Calculated properties

Compound; Space group; Functional; Cell volume per atom [Å³/atom]
GaAl2As3; Cc, #9; r2SCAN+rVV10; 22.7
In3TiSe3S2; Pm, #6; r2SCAN+rVV10; 23.7
In3AsSe3; Cm, #8; r2SCAN+rVV10; 29.2
Ca4SnSe5; I4/m; r2SCAN+rVV10; 26.2